{"compound": "FeGeO₃ clinopyroxene(001) surface", "system": "5.0 Å film", "method": "DFT-PBEsol", "valence band maximum below the vacuum level [eV]": 4.6}
{"compound": "TlSe-type InGaTe2", "space_group": "I4/mcm", "system": "(100) surface, 16.5 Å film", "method": "DFT-r2SCAN", "valence band maximum below the vacuum level [eV]": 5.2}
{"compound": "LaYSc2O6", "space_group": "Pmn21", "system": "(110) surface, 9.3 Å film", "method": "r2SCAN+D3(BJ)-ATM", "valence band maximum below the vacuum level [eV]": 5.0}
{"compound": "monoclinic Ca2 S6 Sn1 Zr1(010) surface", "space_group": "P2₁/c", "system": "14.0 Å film", "method": "DFT-PBEsol", "valence band maximum below the vacuum level [eV]": 6.1}
{"compound": "monoclinic Ge2 Si3(110) surface", "space_group": "C2/c", "system": "4.7 Å film, hydrogen-capped", "method": "DFT-PBEsol", "valence band maximum below the vacuum level [eV]": 5.3}
{"compound": "monoclinic Ge2 Lu2 O7(110) surface", "space_group": "C2/m", "system": "5.4 Å film", "method": "DFT-HSE06", "valence band maximum below the vacuum level [eV]": 7.9}
{"compound": "orthorhombic La2 Se5 Sn1(100) surface", "space_group": "Pbam", "system": "4.0 Å film", "method": "r2SCAN+SOC", "valence band maximum below the vacuum level [eV]": 6.2}
{"compound": "rhombohedral Ag2 Cl6 Te1", "space_group": "R3̄", "system": "sheet, 1 layer", "method": "HSE06+D3(BJ)", "valence band maximum below the vacuum level [eV]": 7.9}
{"compound": "trigonal Cd2 Mg1 S1 Te2(112̄0) surface", "space_group": "P3m1", "system": "11.0 Å film", "method": "DFT-r2SCAN", "valence band maximum below the vacuum level [eV]": 5.8}
{"compound": "Hf1 S2", "system": "tellurium on the sulfur site (Te_S) in a sheet, 1 in 24", "method": "MGGAC", "valence band maximum below the vacuum level [eV]": 6.9}
{"compound": "Ba1 F4 Mg1", "system": "(010) film, about 7 Å thick", "method": "DFT-PBEsol", "valence band maximum below the vacuum level [eV]": 8.3}
{"compound": "monoclinic Cl6 Pb2 Pd1(001) surface", "space_group": "P2₁/c", "system": "8.1 Å film", "method": "DFT-PBEsol", "valence band maximum below the vacuum level [eV]": 6.6}
{"compound": "tetragonal Pb3 S4 Se1 Sn2(100) surface", "space_group": "I4mm", "system": "8.3 Å film", "method": "DFT-r2SCAN", "remark": "doubtful: the cells may differ in a second way, such as a distortion that only some of them made, so their differences needn't come from the stated change", "valence band maximum below the vacuum level [eV]": 4.5}
{"compound": "monoclinic Al2 Ga2 N1 P3(010) surface", "space_group": "Cm", "system": "5.5 Å film", "method": "TASK", "valence band maximum below the vacuum level [eV]": 5.5}
{"compound": "GeP", "system": "Si substituting for P in a sheet, 1 in 18", "method": "DFT-PBEsol", "valence band maximum below the vacuum level [eV]": 5.5}
{"compound": "orthorhombic Br1 I2 Na3(100) surface", "space_group": "Immm", "system": "11.0 Å film", "method": "TASK", "valence band maximum below the vacuum level [eV]": 6.0}